(100) Pb2 Se1 Te1 surface [Pmn21], t_film = 11.1 Å; HSEsol; E_vac − E_VBM 4.96 eV
LiMgCl2Br [P21/m], (010) surface, 7.5 Å film; DFT-HSE06; E_vac − E_VBM 8.46 eV
Li2O [Pnma], (001) surface, 11.7 Å film; DFT-r2SCAN; E_vac − E_VBM 3.97 eV
(100) Al2 Ga3 In1 N6 surface [C2], t_film = 14.4 Å; HISS+SOC; E_vac − E_VBM 6.93 eV
Sn2PtS6 [R-3], sheet, 2 layers; TASK; E_vac − E_VBM 6.94 eV
(11-20) As1 In4 P1 Sb2 surface [P3m1], t_film = 4.4 Å; r2SCAN+rVV10; E_vac − E_VBM 5.43 eV
Ca2PdH4 [I4/mmm], (100) surface, 3.5 Å film; DFT-PBEsol; E_vac − E_VBM 4.41 eV
Pb5SSe2Te2 [Immm], (010) surface, 9.3 Å film; DFT-PBEsol; E_vac − E_VBM 4.46 eV